First-principles data

crystal & system & theory & remark & quadrupole coupling C_Q of ¹⁷O [MHz] \\
\hline
amorphous-phase Ga$_2$O$_3$ & O atom (bonded to 3 Ga at 1.85 to 1.97 Å), non-defective cell, melt-quench realization 4 & HSE06 on r2SCAN geometries & such values missed their lab check; a learned potential made the glass & 4.47 \\